Task: estimate the harmonic transition-state theory on RPBE//rev-vdW-DF2 result for the reaction SiH3Cl* → SiH2Cl* + H* on Co/Si-terminated CoSi(100) precovered with 13.7 Si per nm² (1.17 nm² cell) (remark: the reactant is unbound in this method, so this means little).
Answer: log10(kf/s⁻¹) at 200 °C 3.6, log10(kf/s⁻¹) at 300 °C 4.9 and log10(kf/s⁻¹) at 400 °C 5.8

Q: What does rev-vdW-DF2 give for the reaction SiH2Cl2* → SiHCl2* + H* on Si-terminated MnP-type RhSi(011) (axes b < a < c) precovered with 12.6 Si per nm² (1.58 nm² cell) (remark: the search may have missed a lower arrangement of the layer)?
A: The Si-H bond length in the transition state (breaking bond) is 1.70 Å, the absolute value of the transition-state imaginary frequency, frozen slab is 40 cm⁻¹, the net QTAIM charge on the adsorbate in the transition state is -0.44 e and the zero-point energy contribution to the forward activation barrier is -0.09 eV.

Task: estimate the LAK on r2SCAN geometries result for a Ga atom (bonded to 4 O; 3.99 Å from the defect) at an O vacancy (charge +2; the missing O was bonded to 4 Zn; nearest metals Zn at 2.2 Å, Zn at 2.6 Å, Zn at 2.8 Å, Ga at 3.1 Å and Zn at 3.3 Å) in Ga-Zn-O in the amorphous phase (Ga:Zn at. ratio 1:2) (remark: such values missed their lab check; a learned potential made the glass; includes a lasting rearrangement of the glass).
Answer: nuclear quadrupole coupling constant C_Q of ⁷¹Ga 11.7 MHz

Task: estimate the PBEsol ΔSCF on r2SCAN+rVV10 geometries result for a C atom (in C6H14O2Ti; bonded to H, O and 2 C; C-O 1.42 Å, C-C 1.52 Å) of the adsorbed product of the step O-H* + O-Ti(OiPr)3* → (O)2Ti(OiPr)2* + iPrOH (earlier: Ti(OiPr)4 binds at O-H and loses OiPr as iPrOH) on hydroxylated monoclinic HfO2(-111), with 2.3 terminal OH and 2.3 bridging OH per nm² (coverage 0.76 per nm²) (remark: its lab check passed, but had no case like this; the product may have lower forms).
Answer: EB(C 1s) (adsorbate-free surface E_vac = 0, calibrated to one experimental line) 291.65 eV

Task: estimate the HSE06 on r2SCAN+rVV10 geometries result for Hf0.5Zr0.5O2:(Y,Ta) in the polar Pca2₁ phase, on 6.25% and 6.25% of cation sites respectively ((001) film at 0% biaxial strain, one quasi-random Hf14Zr14Y2Ta2O64 cell, uniform polarization reversal with oxygen crossing the cation planes, through Pbcm) (remark: not checked against measurements).
Answer: ΔEsw (switching barrier) 178.5 meV per formula unit

Q: What does PBEsol on HSE06 geometries give for Sc_Hf-V_O in HfZrO4 in Pc (polar orthorhombic phase, Hf and Zr in alternate (001) planes, charge 0, spin 1/2, on the O site with 2 Hf and 1 Zr at a mean 2.11 Å, about C1 symmetry, nucleus: Hf with 6 O at 2.02 to 2.22 Å, 3.61 Å from the atom with the most spin)?
A: The site spin magnetisation (Voronoi-cell integration) is 0.147 electrons.

Q: What does HSE06 give for Mo on In's site next to Zn on In's site in bixbyite In2O3 in Ia-3 (in its lowest form at each charge) (remark: the supercell may bias an open shell's anisotropy; not checked against measurements)?
A: The thermodynamic transition level ε(+2/+1) relative to the valence band maximum at a hydrostatic volumetric strain of -1.5% is 1.932 eV, the thermodynamic transition level ε(+2/+1) relative to the valence band maximum at a hydrostatic volumetric strain of +1.5% is 1.993 eV, the ε(+2/+1) − E_VBM at -2% (001) biaxial strain, lowest-energy orientation is 1.909 eV, the ε(+2/+1) − E_VBM at +2% (001) biaxial strain, lowest-energy orientation is 2.019 eV, the CTL (+2/+1) from the valence band edge at -1% strain, [110] uniaxial loading, most favourable orientation is 1.954 eV and the CTL (+2/+1) from the valence band edge at +1% strain, [110] uniaxial loading, most favourable orientation is 1.985 eV.

Task: estimate the r2SCAN result for Y-doped tetragonal (P42/nmc) HfO2 with Y on 12.5% of cation sites and compensating vacancies on 3.12% of O sites (clamped to the polar phase's (001) plane at +2% biaxial strain, in its own lowest orientation, one quasi-random Hf28Y4O62 cell) (remark: not checked against measurements; the tetragonal cell is distorted, and is tetragonal only on average).
Answer: shortest lattice parameter of the pseudocubic cell 5.092 Å, second-longest pseudocubic lattice parameter 5.170 Å and max(apc, bpc, cpc) 5.367 Å

Q: What does r2SCAN+rVV10 give for a short-circuited capacitor of tetragonal P4mm BaTiO3 (001) between a SrO-terminated SrRuO3(001) bottom electrode and an Al(001) top electrode (17 cation planes thick, ending in TiO2, cubic perovskite SrRuO3 and fcc Al strained to fit the film, abrupt single-domain model, polarized away from the top interface, reached by spontaneous reversal from the opposite polarity, planes counted from the interface that the polarization points away from) (remark: not checked against measurements; an electrode reconstructed)?
A: The average cation charge from Bader analysis in cation layer 1 is 2.05 e, the average cation charge from Bader analysis in cation layer 2 is 1.57 e, the average cation charge from Bader analysis in cation layer 3 is 2.26 e, the average cation charge from Bader analysis in cation layer 4 is 1.56 e, the average cation charge from Bader analysis in cation layer 5 is 2.27 e and the average cation charge from Bader analysis in cation layer 6 is 1.56 e.

Q: What does harmonic transition-state theory on rev-vdW-DF2 give for the reaction Hf(MeCp)(NH2)* → Hf(NH2)* + (MeCp)* on Hf/N-terminated HfN(100) (remark: this method missed its lab check on barriers)?
A: The log10(kf/s⁻¹) at 200 °C is -7.1, the log10(kf/s⁻¹) at 300 °C is -3.6, the log10(kf/s⁻¹) at 400 °C is -1.1 and the log10(k_rev/s⁻¹) at 300 °C, per site at unit coverages is 7.6.

Task: estimate the r2SCAN result for an O atom (neighbours Zn at 1.99 Å (which has 4 O), In at 2.12 Å (4 O), In at 2.19 Å (6 O), In at 2.29 Å (5 O); 2.43 Å from the defect) at an O vacancy holding one H (charge +1; as H on metal; the missing O was bonded to 4 In; nearest metals In at 2.1 Å, In at 2.2 Å, In at 2.4 Å, In at 2.7 Å and Zn at 3.0 Å) in amorphous In-Ga-Zn-O (In:Ga:Zn = 2:1:3) (remark: not checked against measurements; a learned potential made the glass; without the cell's charged background, about 0.2 eV higher per unit of positive charge; with the core hole its sign may differ).
Answer: initial-state O 1s core-level shift (CLS) from the mean O binding energy in the defect-free film 0.65 eV and defect-induced initial-state shift in the O 1s binding energy of the same atom 0.57 eV

Task: estimate the LAK on r2SCAN geometries result for an O atom (bonded to 2 In and 2 Ga; 2.83 Å from the defect) at an O vacancy holding one H (charge +1; as H on metal; the missing O was bonded to 1 In and 2 Ga; nearest metals Ga at 1.8 Å, In at 2.2 Å, Ga at 2.5 Å, Ga at 3.4 Å and Ga at 3.8 Å) in amorphous In-Ga-Zn-O (In:Ga:Zn = 2:3:1) (remark: such values missed their lab check; a learned potential made the glass).
Answer: C_Q (e²qQ/h) of ¹⁷O -3.21 MHz

Task: estimate the r2SCAN+rVV10 result for Hf0.5Zr0.5O2 (polar orthorhombic, No. 29) doped with Gd on 12.5% of cation sites and F on 6.25% of anion sites (stress-free, one quasi-random Hf14Zr14Gd4O60F4 cell, single domain, axis 1 the long one and 3 along the polarization as counted from fluorite) (remark: not checked against measurements).
Answer: stiffness matrix element C44 85 GPa, stiffness matrix element C55 84 GPa and stiffness matrix element C66 116 GPa

Task: estimate the HSE06//r2SCAN+rVV10 result for hydroxylated anatase TiO2 (001) (4.7 terminal OH nm⁻²) loaded with 4.7 HF nm⁻² (1.28 nm² cell) (remark: a rebuilt layer, which a real surface needn't reach).
Answer: energy of the highest occupied electronic state in the slab's upper half, with the vacuum level at zero -7.83 eV and lowest unoccupied eigenvalue of the upper half of the slab, aligned to the vacuum level -4.00 eV

Task: estimate the ωB97M-V/SMD//B3LYP-D4 with no outer waters result for the aqueous conversion of [Y(NH2O)(H2O)6]²⁺ (distorted dodecahedral, singlet, ligand bound by 1 O on N and 1 amine N) to [Y(NH2OH)(OH)(H2O)5]²⁺ (capped octahedral, singlet, ligand bound by 1 O on N, protonated at amine N) (balanced by liquid water; ligand, in any protonation state: hydroxylamine) (remark: not checked against measurements).
Answer: standard free energy change ΔG° at 25 °C 6.3 kJ/mol

Task: estimate the r2SCAN+rVV10 result for W4 cluster adsorbed on the clean (001) surface of monoclinic WO3 (lowest heaped or upright form) (remark: an atom lies within the surface).
Answer: smallest W-W separation within the cluster 2.39 Å, d_min to surface O 1.84 Å, net Bader charge of the cluster 3.41 e, net Hirshfeld spin moment of the cluster 0.1 Bohr magnetons and cluster–support adhesion energy, E_adh (gas-phase cluster fixed in the adsorbed geometry as reference, positive for binding) 11.91 eV